crystal  system  method  remark  result
Al substituting for Cu at the asymmetric 37° grain boundary (-4 -3 5)/(-1 0 1) in θ-CuAl2  lowest arrangement found, 3.47 antisite atoms per nm²  RPBE  not checked against measurements  ⟨E$_{seg}$⟩ per antisite atom (bulk CuAl$_{2}$ substitutional reference, negative if bound) -0.39 eV
Al substituting for Cu at the metastable form of the coincidence interface of Al-terminated θ-CuAl2(001) with N-terminated WC-type TaN(0001)  substituting on the most compressed Cu site, one antisite atom per 1.08 nm², matched at 3:15 surface cells, rotated by 15°, TaN strained by 0.1% and -3.7%  r²SCAN  not checked against measurements; an idealized interface, with no sites tried inside the TaN; the clean interface may be only metastable; a lower structure may exist  bulk-to-segregation-site energy difference for the solute, substitutional in bulk CuAl$_{2}$ as reference (negative = exothermic segregation) -0.09 eV